Simulation summary

compound	symmetry	theory	remark	total-energy difference E − E_Pmm2 [meV/atom]
PZT 50/50	R3m	GGA-PBEsol	-	-2.67
tantalum pentoxide	I4/mmm	SevenNet-0 (machine-learned potential)	doubtful	63.54